Simulation summary

Calculations on RbLiAu₂ (P4/mmm, no. 123) (at a pressure of 8 GPa) with BLYP yield a volume per atom of 21 Å^3/atom.